DFT results

Formula, System, Theory, Remark, E_ads of the molecule (negative = bound) [eV]
clean (110) surface of tungsten, "(cyclopentadienyl)tris(dimethylamido)hafnium adsorbed on a full inhibitor layer of 1-hexyne (bound by BuCCH → C6H9* + ½ H2; 5.4 per nm²), A = 1.48 nm² per cell", rev-vdW-DF2//r2SCAN+rVV10, not checked against measurements, -0.53
surface product of Mo(NMe2)4 + O-H* → O-Mo(NMe2)3* + NHMe2 on a-SiO2 with 4.1 OH sites per square nanometer, "H2 adsorbed, A = 1.45 nm² per cell", rev-vdW-DF2//r2SCAN+rVV10, not checked against measurements; one patch of a glass that a learned potential made; the adsorbed molecule has a nearly broken bond; the slab has a lower form, -0.11
a-Si3N4 with 4.3 NH2/nm² and 4.3 NH/nm², "tricarbonyl(cycloheptatriene)molybdenum adsorbed on a full inhibitor layer of acetic acid (bound by AcOH + NH2* → C2H3O2* + NH3; 4.3 per nm²), A = 1.16 nm² per cell", r2SCAN+rVV10, not checked against measurements; one patch of a glass that a learned potential made; the slab has a lower form, -0.88
clean (0001) surface of ruthenium, "hexamethyldisilazane adsorbed, A = 1.01 nm² per cell", RPBE//r2SCAN+rVV10, not checked against measurements, 0.82